Simulation summary

crystal & space group & system & theory & remark & smallest-magnitude principal value of the ¹¹⁵In hyperfine tensor [MHz] & intermediate-magnitude principal value of the ¹¹⁵In hyperfine tensor [MHz] & largest-magnitude principal value of the ¹¹⁵In hyperfine tensor [MHz] \\
\hline
InP & - & vacancy–H defect pair (V$_\text{P}$–H$_\text{i}$), charge +1, spin 1/2, about Cs symmetry, nucleus: In with 4 P at 2.55 to 2.56 Å, 4.23 Å from the atom with the most spin, mean of 2 alike & HSE & this charge is never the stable one; the isotropic part lacks core polarization & 127 & 130 & 152 \\
bixbyite In$_{2}$O$_{3}$ & Ia$\bar{3}$ & Be substituting for In, charge +1, spin 1, on the In site with 6 O at a mean 2.19 Å, about C1 symmetry, nucleus: In with 6 O at 2.14 to 2.32 Å, 2.14 Å from the atom with the most spin & HSE & a lower, rearranged state exists; the isotropic part lacks core polarization & -60.6 & -62.9 & -66.0 \\